Calculations on a nearest-neighbor Y_Hf–C_O pair in ZrHfO₄ [Pc] (polar orthorhombic phase, Hf and Zr in alternate (001) planes, charge +1, on the O site with 2 Zr at 2.04 to 2.16 Å and 1 Hf at 2.13 Å, atom: Y with 7 O at 2.15 to 3.00 Å, part of the defect) with HSE06 ΔSCF on r²SCAN geometries (remark: such values missed their lab check, which had only other elements) yield an Y 3d XPS chemical shift vs. Y on the Hf site (q = -1) of 0.61 eV. Calculations on a zero-bias MIM junction of FE Hf₀.₅Zr₀.₅O₂(111) (Pca2_1) with Ru(0001) on both sides (6 cation planes thick, ordered alloy, hcp Ru strained to fit the film, abrupt single-domain model, polarization counted from cubic fluorite, with Sc in place of all the outermost cations and 1/2 O removed for each outermost cation at its top interface, polarized away from the top interface) with r²SCAN+rVV10 (remark: not checked against measurements) yield a change in electron barrier height at the top interface relative to the stoichiometric interface of 0.36 eV.